r2SCAN+rVV10//rev-vdW-DF2 gives (CH<sub>3</sub>)<sub>3</sub>CNH<sub>2</sub>* → CH<sub>3</sub>C(CH<sub>2</sub>)(CH<sub>3</sub>)NH<sub>2</sub>* + H* on Ru(0001) with 1.3 1,5-cyclooctadiene molecules per nm² preadsorbed (1.59 nm² cell, cod: 1,5-cyclooctadiene) (remark: the same calculation in rev-vdW-DF2 missed its lab check on clean surfaces' barriers) an activation barrier relative to the adsorbed reactant of 0.72 eV.

optB88-vdW//rev-vdW-DF2 predicts that the reaction CH2CC* → CHCC* + H* on Al-terminated NiAl(100) (remark: the same calculation in rev-vdW-DF2 missed its lab check) has an activation barrier relative to the adsorbed reactant of 1.40 eV.

r2SCAN+rVV10//rev-vdW-DF2 gives the CHNC* fragmentation step giving CH* + CN* on a RuAl(110) slab with an Al/Ru mixed termination (remark: the same calculation in rev-vdW-DF2 missed its lab check; the slab's lower magnetic state isn't used) an activation barrier relative to the adsorbed reactant of 0.24 eV.

optB88-vdW//rev-vdW-DF2 predicts that the reaction Mo(CH2CHCH2)Cp(CO)2* → Mo(CH2CHCH2)(CO)2* + (Cp)* on Mo(321) precovered with 10.8 O per nm² (1.67 nm² cell) (remark: the same calculation in rev-vdW-DF2 missed its lab check on clean surfaces' barriers; an adsorbed state may be short-lived; it may split as it lands; the barrier may be far too high, as the path may not begin at the reactant's lowest pose; the layer rearranges into a higher form than its reference, and a lower one may exist; the path may rise further; only an estimate, as no saddle converged) has an activation barrier relative to the adsorbed reactant of 1.43 eV.